Simulation summary

- AgRhF4 (silver rhodium fluoride) [No. 15], V_Ag^0, 24 atoms/cell: r2SCAN total magnetization of the cell 1 μB, largest single-site spin moment (m_max) 0.183 μB
- Nb-Mo-Ru compound Nb5Mo4Ru [No. 123], (110) slab, thickness t = 6.8 Å: r2SCAN density of electronic states g(E) within roughly 0.2 eV on either side of the Fermi level 1.046 states/eV per atom
- Nb-Mo-Ni compound Nb2MoNi [No. 123]: LDA (remark: doubtful: it includes the strain energy of another functional's geometry) ΔEf -0.08 eV/atom
- HfTiS4 (hafnium titanium sulfide) [No. 4], (001) slab, thickness t = 12.2 Å: BLYP (remark: doubtful: it includes the strain energy of another functional's geometry) surface energy 0.81 J m-2
- Zr-Co compound Zr4Co [No. 72], (010) slab, thickness t = 12.6 Å: LDA (remark: doubtful: it includes the strain energy of another functional's geometry) surface energy 1.76 J m-2
- InMnI3, (110) film, about 8 Å thick (on the ordered crystal's own axes): PBEsol (remark: not the ground state) electron affinity 4.48 eV
- Sc3ZrO (scandium zirconium oxide) [No. 221], V_Zr^0, 40 atoms/cell: PBEsol density of electronic states g(E) within roughly 0.4 eV on either side of the Fermi level 1.157 states/eV per atom
- MgCd2Te3 [P21], neutral Cd vacancy (site 1 of 2), 24-atom cell: AM05 (remark: doubtful: the moment doesn't fit the electron count, so bands are partly filled on this k-mesh) calculated largest gap near EF 1.184 eV, calculated highest occupied to lowest unoccupied eigenvalue gap 0.000 eV
- Sc3PdNi2 [P4/mmm], (110) surface, 9.0 Å film: HSE06 (remark: doubtful: it includes the strain energy of another functional's geometry) surface energy 1.28 J m-2
- MgTe2 [Pnnm], (010) surface, 17.6 Å film: HSE06 electron affinity 3.82 eV
- Hf7ZrN8 [P-1], neutral Hf vacancy (site 1 of 4), 32-atom cell, from the pure elements: r2SCAN+D3(BJ)-ATM (remark: doubtful: it includes the strain energy of another functional's geometry) energy of formation 1.62 eV
- Co2PtSi2 (cobalt platinum silicide), film, in (100) orientation,, approximately 13 Å thick, indexed in the ordered unit cell, with Ni on the outermost Co sites: HISS density of electronic states g(E) within roughly 0.2 eV on either side of the Fermi level 0.385 states/eV per atom